* LaYScAlO6 (I-4, No. 82): SevenNet-l3i5 (machine-learned potential) (remark: doubtful: the cell and its end members may not have kept one structure) energy of mixing from LaYAl2O6 and LaYSc2O6 in the I-42m structure 5.296 meV/atom